First-principles data

At the PET-OMAD-S (machine-learned potential) level, MgAl2CGe in P3m1 shows a formation energy of 0.12 eV per atom.
According to DFT-r2SCAN, C15 TaCo2 (remark: doubtful: it includes the strain energy of another functional's geometry) has a formation energy of -0.11 eV per atom.
According to DFT (LDA), B2 sodium chloride has a formation energy of -1.89 eV per atom. As measured, NaCl (Fm-3m) has a formation enthalpy of -412.6 kJ/mol (298 K).
At the MS2 level, Cd2CrMoO8 in I-4m2 (remark: doubtful: it includes the strain energy of another functional's geometry) shows a formation energy of -1.56 eV per atom.
At the DFT-PBEsol level, diplatinum silicide (Pt2Si) in P63/mmc (remark: doubtful: it includes the strain energy of another functional's geometry) shows a formation energy of -0.46 eV per atom. In the lab, Pt2Si (I4/mmm) shows a formation enthalpy of -213.4 kJ/mol, or -0.73719 eV/atom.
At the DFT-PBE level, Ge3Sn in P3m1 shows a formation energy of 0.05 eV per atom.
According to MACE-MPA-0 (machine-learned potential), a two-dimensional structure of niobium disulfide (NbS2) has a formation energy of -1.03 eV per atom.
According to DFT-PBE, Gd3ZnC in Pm-3m has a formation energy of -0.25 eV per atom.
At the DFT-PBEsol level, polar orthorhombic zirconium dioxide shows a formation energy of -3.51 eV per atom. As measured, ZrO2 (phase not stated) has a formation enthalpy of -1100.6 kJ/mol (298 K).
According to DFT-r2SCAN, SnGeTe2 in Pm (remark: doubtful: it includes the strain energy of another functional's geometry) has a formation energy of -0.12 eV per atom.
According to DFT-r2SCAN, LaRhSi3 in I4mm (remark: doubtful: it includes the strain energy of another functional's geometry) has a formation energy of -0.86 eV per atom.
According to MACE-MPA-0 (machine-learned potential), AgAlO2 in P4/mmm (remark: doubtful: it includes the strain energy of another functional's geometry) has a formation energy of -1.48 eV per atom.
At the PET-MAD-S 1.6 (machine-learned potential) level, PbSiP2 in P3m1 (remark: doubtful: it includes the strain energy of another functional's geometry) shows a formation energy of 0.00 eV per atom.
According to revPBE, Cu2PtNiAl4 in P4/mmm (remark: doubtful: it includes the strain energy of another functional's geometry) has a formation energy of -0.48 eV per atom.
According to vdW-DF, CuSnO2 in P4mm (remark: doubtful: it relaxed to a cell whose proportions differ from the given one's by over 8%) has a formation energy of -0.93 eV per atom.
According to DFT-PBEsol, TaVS5 in I4mm has a formation energy of -0.43 eV per atom.